| crystal | case | theory | remark | tilt of the tails from the surface normal [degrees] |
|---|---|---|---|---|
| clean Ni(111) single-crystal surface | ordered monolayer of the carboxylic acid C12H25NO2 (R-COOH → RCOO* + ½ H2, R = 11-aminoundecyl), 3.85 × 10¹⁴ molecules/cm², 1 per cell | rev-vdW-DF2 | this kind of calculation missed its lab check; such tilts were far too large | 47 |